Simulation summary

- (101)-oriented alpha-cristobalite SiO$_{2}$ with 4.9 surface NH$_{2}$ sites per nm², band of the free N-H stretch of weakly hydrogen-bonded NH2 bonded to Hf and Si (one mode per cell) at the reacting site after the step N-H* + HfCl4 → N-HfCl3* + HCl, simulation cell of 1.6 nm²: rev-vdW-DF2 (remark: one of several forms of this termination; the product may have lower forms) ⟨d⟩ of the stretching bonds 1.025 Å